First-principles data

As₂Mg₂Sr (P-3m1), lithium at the magnesium position (Li_Mg), under -3% of biaxial strain in the (0001) plane (on the ordered crystal's own axes), 1 in 12 | DFT-PBE | lattice constant a 4.311 Å | lattice constant c 7.572 Å | mean distance from the doped site to its 4 nearest neighbours 2.663 Å | change in volume per atom -0.001 %
AuSbTe2 (R3m), Co substituting for Au, 1 in 7 | DFT-PBEsol | lattice constant a 4.090 Å | lattice constant c 21.54 Å | mean distance from the doped site to its 6 nearest neighbours 2.512 Å | change in volume per atom -1.726 %
CsKO (F-43m) | DFT (LDA) | lattice constant a 6.566 Å | density 4.412 g/cm³ | mean distance to the nearest neighbour 2.843 Å | shortest distance between two atoms 2.843 Å
Ge₃Si₂Sn (P3m1), boron at the silicon position (B_Si) (site 2 of 2), 1 in 8 | DFT-PBEsol | lattice constant a 3.983 Å | lattice constant c 9.941 Å | mean distance from the doped site to its 4 nearest neighbours 2.169 Å | change in volume per atom -3.791 %
NbSi₄Ti (Amm2), germanium at the silicon position (Ge_Si) (site 4 of 4), 12.5% Ge | DFT-PBEsol | lattice constant a 3.596 Å | lattice constant b 3.542 Å | lattice constant c 13.64 Å | mean distance from the doped site to its 8 nearest neighbours 2.608 Å | change in volume per atom 1.504 %
cesium superoxide (I4/mmm), under -2% of biaxial strain in the (001) plane | DFT-PBEsol | lattice constant a 4.237 Å | lattice constant c 7.160 Å; vs observed: unstrained CsO2 (CaC2 type, I4/mmm): a = 6.29 Å (larger face-centred tetragonal cell)
hafnium tritelluride, two-dimensional (2D) nanosheet | DFT-PBEsol | lattice constant a 3.804 Å | lattice constant b 5.860 Å | height between the outermost atoms 6.721 Å
BeMgO2 (P3m1) | DFT-PBE | lattice constant a 3.031 Å | lattice constant c 4.845 Å